| formula | space group | theory | average volume per atom [Å^3/atom] |
|---|---|---|---|
| Ir2ZrIn | I4/mmm | r2SCAN meta-GGA | 17.1 |
| Ag4Pt | C2/m | r2SCAN meta-GGA | 16.8 |